{"compound": "Cs₂HfSe₃", "space_group": "Cmcm", "method": "DD-r²SCANH", "computed energy gap [eV]": 3.34}
{"compound": "RbZnI₃", "space_group": "Cmc2₁", "method": "DFT-r2SCAN", "maximum zone-centre phonon frequency ω_max of the modelled cell [1/cm]": 194.4}
{"compound": "YCoH₆", "space_group": "R-3m", "method": "DFT-HSE06", "computed direct gap Eg,dir [eV]": 3.479}
{"compound": "B₄PAsSb₂", "space_group": "Pmm2", "method": "B1WC", "computed energy gap [eV]": 1.06}
{"compound": "β-cristobalite SiO2", "space_group": "I-42d", "system": "+3% shear strain between [110] and [001]", "method": "DD-r²SCANH", "computed energy gap [eV]": 10.52, "lab value": "unstrained SiO2 (phase not stated): band gap = 9.0 eV (300 K)"}
{"compound": "InScO₃", "space_group": "R3c", "method": "DFT-PBEsol", "lowest zone-centre optic mode frequency (negative when imaginary) [1/cm]": 139.2, "mean electronic dielectric constant ε∞": 4.830, "orientation-averaged phonon thermal conductivity at 300 K [W m⁻¹ K⁻¹]": 11.54, "lattice thermal conductivity perpendicular to the c axis at 300 K [W m⁻¹ K⁻¹]": 11.39, "lattice thermal conductivity κL along c at 300 K [W m⁻¹ K⁻¹]": 11.83, "mean phonon thermal conductivity κph at 300 K, excluding phonon-isotope scattering [W m⁻¹ K⁻¹]": 11.55}
{"compound": "ordered Cd₀.₄Hg₀.₄Zn₀.₂Te", "space_group": "R3m", "method": "HISS", "computed energy gap [eV]": 0.96}
{"compound": "Ag2ScBO4", "space_group": "I-4", "method": "DFT-PBEsol", "remark": "without LO-TO splitting", "highest-frequency Γ mode without LO–TO splitting [1/cm]": 848}
{"compound": "Ba₄SrAu₂O₈", "space_group": "I4/mmm", "method": "DFT-PBEsol", "hole eff. mass (directional harmonic avg.) [m_0]": 1.732, "polycrystalline shear modulus in the Voigt-Reuss-Hill approximation [GPa]": 31.25, "VRH-averaged elastic modulus E [GPa]": 83.96, "second-order elastic constant C11 [GPa]": 122.0, "second-order elastic constant C12 [GPa]": 106.0, "second-order elastic constant C13 [GPa]": 45.02}
{"compound": "CuInSiTe₄", "space_group": "I-4", "method": "DFT-PBEsol", "volume per atom [Å3/atom]": 30.3}
{"compound": "AgAlSeS", "space_group": "Cc", "method": "DFT-r2SCAN", "mean interatomic distance between sulfur and its 4 nearest neighbouring atoms [Å]": 2.410}
{"compound": "chalcopyrite-type ZnSiP₂", "system": "at 2.5 GPa", "method": "DFT-PBEsol", "lowest zone-centre optic mode frequency (negative when imaginary) [1/cm]": 96.95}
{"compound": "LaLu₃S₄F₄", "space_group": "Imm2", "method": "DFT-r2SCAN", "mean interatomic distance between lutetium and its 3 nearest neighbouring atoms [Å]": 2.242}
{"compound": "Mg₂NiO₃", "space_group": "Immm", "system": "-1.5% uniaxial strain along [100]", "method": "PBEsol+DMFT", "computed energy gap [eV]": 5.18}
{"compound": "ordered In₀.₇₅Ga₀.₂₅P", "space_group": "Amm2", "method": "PET-MAD-S 1.6+D3(BJ) (machine-learned potential)", "volume per atom [Å3/atom]": 24.0}
{"compound": "LaAuO₂", "space_group": "R-3m", "system": "+1.5% biaxial strain in the (0001) plane, other dimensions held", "method": "DFT-PBEsol", "strain-induced change in total energy [meV atom⁻¹]": 5.263, "mean in-plane stress σ∥ (positive = tensile) [GPa]": 3.137}